{"compound": "O-site N dopant in amorphous InGaZnO (In/Ga/Zn = 2/2/1)", "system": "Fermi level at the conduction band minimum, against ½N2 and ½O2", "method": "DFT-HSE06", "remark": "a learned potential made the glass; not checked against measurements, and a related check on crystals missed", "site-to-site standard deviation of the formation energy in charge state +1 [eV]": 0.40, "site-to-site standard deviation of the formation energy in charge state -1 [eV]": 0.32}
{"compound": "amorphous 2:1:3 indium-gallium-zinc oxide", "system": "In atom (neighbours O at 2.09, 2.13, 2.19, 2.22, 2.33 and 2.36 Å; nearest metal Ga at 3.24 Å), defect-free, quenched sample 1", "method": "r2SCAN ΔSCF", "remark": "not checked against measurements; a learned potential made the glass", "In 3d binding energy relative to the average for indium in the defect-free film [eV]": 0.08}
{"compound": "alpha-SnO", "system": "substitutional C on the O site", "method": "r2SCAN+rVV10 with HSE06 band edges", "remark": "a charge may not be stable; a further charge may be stable; this method missed its lab check", "minimum stable charge state [e]": -2}
{"compound": "gas-phase dissociation ZrF4(PMe3) → ZrF3(PMe3) + F", "method": "ωB97M-V//ωB97X-D3(BJ)", "remark": "not checked against measurements", "bond dissociation energy (BDE) at 0 K [eV]": 6.69}
{"compound": "TiSi2", "space_group": "Fddd", "system": "N atoms randomly occupying interstitial sites, 11.9 per 100 lattice sites", "method": "r2SCAN on PBEsol geometries", "remark": "a cell changed shape, which a film might not allow", "approximate Ti share of the projected DOS at the Fermi level [%]": 78, "approximate Si share of the projected DOS at the Fermi level [%]": 18, "approximate N share of the projected DOS at the Fermi level [%]": 4}
{"compound": "gaseous phenol", "system": "O atom (bonded to H and C), isolated molecule", "method": "r2SCAN on r2SCAN+rVV10 geometries", "atoms-in-molecules (AIM) charge on O in the ground state [e]": -1.17, "atoms-in-molecules (AIM) charge on O with the core vacancy present and its charge counted [e]": -0.86}
{"compound": "amorphous TiO2 with 4.1 OH per nm²", "system": "reaction O-[C3H9Si]* + MoCl5 → O-MoCl4* + [C3H9Si]Cl at a full inhibitor layer of (dimethylamino)trimethylsilane (bound by SiMe3(NMe2) + H* → SiC3H9* + C2H7N; 3.4 per nm²), less one molecule per cell,, 1.46 nm² cell, gas at 10 Pa", "method": "transition-state theory on optB88-vdW//r2SCAN+rVV10", "remark": "not checked against measurements; from a constrained structure, not a true saddle; one patch of a glass that a learned potential made; the separated products may be too high; the true top may be higher; with estimated vibrations", "log10 of the net rate per site in s⁻¹ at 250 °C, ignoring competing reactions": 4.1, "log10 of the net rate per site in s⁻¹ at 400 °C, ignoring competing reactions": 3.8, "log10 of the net rate per site in s⁻¹ at 550 °C, ignoring competing reactions": 3.1}
{"compound": "gas-phase reaction MoOCl4 + cyclo[OSiH2OSiH2OSiH2] → MoO(OSiH2OSiH2OSiH2Cl)Cl3", "system": "second reactant: a molecular model of a siloxane ring of three Si; surface modeled: silica", "method": "ωB97X-D3(BJ)", "remark": "the new group bends back onto the metal, which a surface may not allow", "change in entropy from reactants to products at 298 K and 1 bar [J/(mol K)]": -165.0, "zero-point vibrational energy contribution to the heat of reaction [kJ/mol]": 4.1}
{"compound": "gas-phase reaction SiF3(OMe) → SiHF3 + HCHO", "method": "transition-state theory on ωB97M(2)//PBE0-D3(BJ)", "remark": "not checked against measurements", "log10[k∞(200 °C)/s⁻¹]": -25.1, "log10[k∞(300 °C)/s⁻¹]": -18.5, "log10[k∞(400 °C)/s⁻¹]": -13.8}
{"compound": "AlH2(CH3) on Al/Ni-terminated NiAl(110)", "method": "rev-vdW-DF2", "longest Al-H bond length in the adsorbate [Å]": 1.86}
{"compound": "Si3N4", "space_group": "P6_3/m", "system": "β-Si3N4-type structure, in shear on (01-10) along [2-1-10], other stresses relaxed", "method": "DFT-r2SCAN", "lowest phonon frequency on a small supercell's q-grid at shear strain γ = 19.2% (zone-center acoustic modes omitted, negative for an unstable mode) [THz]": 4.17}
{"compound": "wurtzite AlN with Mg on 4.17% of the cation sites and Ta on 2.08% of the cation sites", "system": "stress-free, one quasi-random Al45Mg2TaN48 cell, single domain", "method": "DFT-PBEsol", "remark": "the same calculation in r2SCAN+rVV10 missed its lab check", "d33 piezoelectric coefficient [pm/V]": 7.2, "d31 piezoelectric coefficient [pm/V]": -2.9, "d15 piezoelectric coefficient [pm/V]": -3.2, "thin-film piezoelectric coefficient d33,f along c, substrate-clamped [pm/V]": 5.23}
{"compound": "one W atom on free-standing monolayer 1H-MoS2 with a 21.8° tilt boundary of pentagons and heptagons, with S-S bonds", "method": "r2SCAN+rVV10", "remark": "not checked against measurements; the atom falls into the opening, which then holds it; leaving the opening costs more", "out-of-plane migration barrier through the layer from the landing site [eV]": 0.00}
{"compound": "amorphous MoO3 with 4.1 OH per nm² (a model of molybdenum's native oxide) versus amorphous SiO2 with 4.1 OH per nm²", "system": "initial uptake of tricarbonyl(trimethylenemethane)ruthenium after the inhibitor 3-hexyne (100 Pa; a layer with a one-molecule gap in each cell wherever it stays), precursor at 10 Pa", "method": "transition-state theory on rev-vdW-DF2//r2SCAN+rVV10 (no better than guessing on published processes)", "remark": "this method missed its lab check on sticking probabilities; first steps on ideal surfaces, not a film's selectivity; one patch of a glass that a learned potential made; the reference surface relaxed to a lower form; the slab has a lower form; this approach missed its lab check on selectivity; uptake on oxidised Mo is rough", "log₁₀(r(oxidised Mo)/r(SiO2)), T = 150 °C": 1.9}
{"compound": "cubic perovskite SrTiO3", "system": "substitutional Ru on the Sr site, with the pure elements as reservoirs", "method": "rev-vdW-DF2 with HSE06 band edges", "remark": "not checked against measurements", "defect formation energy with EF halfway between the VBM and CBM [eV]": 7.16, "favored charge state for the Fermi level at the gap center [e]": 2}
{"compound": "a-HfO2 with a surface OH coverage of 6.7 per nm²", "system": "reaction O-H* + HfCp(NMe2)3 → O-Hf(C5H5)(NMe2)2* + HNMe2 (HfCp(NMe2)3 = (cyclopentadienyl)tris(dimethylamido)hafnium) at a full inhibitor layer of trimethoxy(propyl)silane (bound by Si(nPr)(OMe)3 + H* → SiC5H13O2* + CH4O; 2.5 per nm²), 1.19 nm² cell, gas at 10 Pa", "method": "transition-state theory on ωB97M-V//r2SCAN+rVV10", "remark": "not checked against measurements; from a constrained structure, not a true saddle; one patch of a glass that a learned potential made; with estimated vibrations", "log k (base 10, k in s⁻¹) for the surface reaction from the adsorbed state at 250 °C": -30.2}
{"compound": "a shorted capacitor of tetragonal (P4mm) PbTiO3 (001) between Pt(001) electrodes", "system": "17 cation planes thick, ending in TiO2, fcc Pt strained to fit the film, abrupt single-domain model, with Hf in place of all the outermost cations at its top interface, polarized toward the top interface", "method": "LDA on r2SCAN+rVV10 geometries", "remark": "not checked against measurements", "shift in the top-electrode electron injection barrier, referenced to the stoichiometric interface [eV]": 1.26}
{"compound": "Mo_2 on α-cristobalite SiO2(101) with 4.9 Cl/nm²", "system": "lowest form found, unreacted with the surface", "method": "HSE06+D3(BJ)//r2SCAN+rVV10", "remark": "the same calculation in r2SCAN+rVV10 missed its lab check; rests on an intact structure that is metastable against reacting with the surface", "cluster binding energy per atom vs. separated adatoms on the surface (positive = bound) [eV]": 1.10, "reaction energy for cluster(N) → cluster(N−1) + isolated adatom, all adsorbed [eV]": 2.20, "mean adsorption energy per atom relative to free atoms (positive = exothermic) [eV]": 1.49}
{"compound": "bare, unpassivated (110) InP", "system": "Cl atom (in Cl3Hf; bonded to Hf; Cl-Hf 2.34 Å; one of 2 alike) of the adsorbed product of the step HfCl4 → HfCl3* + Cl*, coverage 0.68 per nm²", "method": "r2SCAN on r2SCAN+rVV10 geometries", "remark": "the product may have lower forms", "atoms-in-molecules (AIM) charge on Cl in the ground state [e]": -0.61, "atoms-in-molecules (AIM) charge on Cl with the core vacancy present and its charge counted [e]": 0.05, "ΔN_Bader of the adsorbate (core-hole state minus ground state, overestimates charge transfer)": 0.28}
{"compound": "(Li, In)-codoped w-ZnO with Li on 16.7% and In on 16.7% of cation sites", "system": "stress-free, one quasi-random Zn32Li8In8O48 cell", "method": "r2SCAN+rVV10", "effective coordination number of zinc": 3.9, "d_mean(Zn), bond length [Å]": 1.966, "effective coordination number of lithium": 3.9, "d_mean(Li), bond length [Å]": 1.962, "effective coordination number of indium": 4.0, "d_mean(In), bond length [Å]": 2.067}
{"compound": "alpha-GeTe", "system": "substitutional N on the Te site", "method": "r2SCAN+rVV10 with HSE06 band edges + a hydrogenic model with r2SCAN's band mass", "remark": "spin-orbit coupling matters here, and is left out; this method missed its lab check", "(0/-1) CTL above the VBM [eV]": 0.00, "(0/-1) CTL below the CBM [eV]": 0.72}
{"compound": "gaseous [Ti(NCO)4]2", "method": "PBE0-D3(BJ)", "molecular dipole [D]": 0.04, "highest occupied molecular orbital eigenvalue, ε_HOMO [eV]": -8.94, "calculated frontier orbital energy gap [eV]": 5.02, "E_ZPE [kJ/mol]": 288.7, "standard molar entropy at 298 K [J/(mol K)]": 809, "strongest infrared absorption peak, harmonic wavenumber [cm^-1]": 2327}
{"compound": "amorphous In-Ga-Zn oxide (In:Ga:Zn = 5:1:6)", "system": "O atom (bonded to 1 In and 3 Zn; 3.00 Å from the defect) at an O vacancy holding one H (charge -1; as H on metal; the missing O was bonded to 1 In, 1 Ga and 1 Zn; nearest metals Ga at 1.8 Å, Zn at 2.1 Å, In at 2.7 Å, In at 3.0 Å and Zn at 3.0 Å)", "method": "LAK on r2SCAN geometries", "remark": "such values missed their lab check; a learned potential made the glass; it may ionize in a larger cell; metals trap two of the electrons, and in HSE06 such forms are almost never as stable as charge +1; includes a lasting rearrangement of the glass", "C_Q(¹⁷O) [MHz]": 1.40}
{"compound": "SiH2Cl2* → SiH2Cl* + Cl* on Rh(211)", "method": "rev-vdW-DF2", "remark": "not checked against measurements; a bond is so stretched that an adsorbate may be little more than its pieces", "ΔEr (each adsorbed species calculated separately) [eV]": -2.21}